Calculated properties

Mg2In12Sn5 (C2/m) / r²SCAN / Sn 5p electron count per atom (filled states): 2.4 / occupied Sn 5p band centre relative to EF: -2.82 eV